harmonic transition-state theory on optB88-vdW//rev-vdW-DF2 predicts that CH3C(CH2)CH3* dissociation to CH3C(CH2)CH2* + H* over ε-TaN(10-11) with N termination (remark: the same calculation in rev-vdW-DF2 missed its lab check on barriers) has a log10 of the forward rate constant in s⁻¹ at 200 °C of 7.6, a log10 of the forward rate constant in s⁻¹ at 300 °C of 8.5, a log10 of the forward rate constant in s⁻¹ at 400 °C of 9.2, a log10 of the reverse rate coefficient in s⁻¹ per surface site at 300 °C, for unit coverages of the reacting species of 2.6 and a log10 of the fraction of gas-phase collisions with the surface that lead to reaction at 300 °C of 0.0.